DFT results

Task: estimate the LAK on r2SCAN geometries result for an O atom (bonded to 2 In and 1 Ga at 1.78 to 2.09 Å) in a-InGaZnO4 (cooling rate 270 K/ps) (defect-free, quenched sample 7) (remark: such values missed their lab check; a learned potential made the glass).
Answer: NQCC C_Q for ¹⁷O 5.24 MHz